Simulation summary

With rev-vdW-DF2, we obtain for adsorbed C6H6 on Rh(100) a nearest surface Rh distance from adsorbate C of 2.12 Å and a largest C-C bond length inside the adsorbate of 1.46 Å.